Calculated properties

SiBr4 on the fully Si–H terminated Si(111) surface, undissociated, 0.87 molecules/nm² / r2SCAN+rVV10 / closest-contact distance between adsorbate Br and surface H atoms not bonded to each other: 3.20 Å / largest change in Br–Si bond distance upon adsorption: 0.002 Å